Simulation summary

At the HSE06 ΔSCF on r2SCAN+rVV10 geometries level, a surface Al atom (bonded to 3 N, and to C of the adsorbate; level with the adsorbate-free surface's top heavy atom; one of 2 alike) beside adsorbed RuCp2 (with a ligand detached from its metal) on clean AlN(10-10) (adsorbed at a surface density of 1.08 × 10¹⁴ per cm²) (remark: its lab check passed, but had no case like this; partly dissociated, with a bond stretched by over 18%) shows a ΔBE(Al 2p3/2) vs. the substrate peak of 0.44 eV.